{"formula": "interstitial H near the interface of amorphous SiO2 on amorphous InGaZnO4", "case": "6.0 Å into the amorphous InGaZnO4 from interface 2, bonded to 1 O at charge +1, bonded to 1 In + 1 Zn at charge -1", "xc": "DFT (r2SCAN)", "remark": "one site in one model; one charge is only metastable; not converged with the cell's size; the same calculation in HSE06 missed its lab check", "ε(+1/-1) − E_VBM, a-InGaZnO4 [eV]": 2.69}